Computed values

Calculations on the V$_{O}$–Hf$_{La}$ complex in hexagonal La$_{2}$O$_{3}$ (charge 0, spin 1/2, on the O site with 4 La at a mean 2.39 Å, about Cs symmetry, nucleus: La with 7 O at 2.36 to 2.70 Å, 3.76 Å from the atom with the most spin) with HSE06 (remark: hardly checked against measurements for such a metal; this charge is never the stable one; the orbital term is left out, and may be large; the isotropic part lacks core polarization) yield a smallest-magnitude principal value of the ¹³⁹La hyperfine tensor of 11.9 MHz, an intermediate-magnitude principal value of the ¹³⁹La hyperfine tensor of 12.6 MHz and a ¹³⁹La A-tensor principal component (largest in magnitude) of 17.8 MHz.